Q: What does LAK on r²SCAN geometries give for an O atom (bonded to 2 In and 1 Ga; 2.96 Å from the defect) at an O vacancy with one H 3.9 Å away (charge -1; as H on metal; the missing O was bonded to 1 In, 2 Ga and 1 Zn; the metals nearest to the vacant site are Ga at 1.8 Å, In at 2.0 Å, In at 2.2 Å, Zn at 2.5 Å and In at 3.2 Å) in amorphous oxide with a metal composition of In:Ga:Zn = 1:2:1 (remark: such values missed their lab check; a learned potential made the glass; the structure isn't a minimum in HSE06; metals trap two of the electrons, and in HSE06 such forms are almost never as stable as charge +1)?
A: The C_Q(¹⁷O) is 3.48 MHz.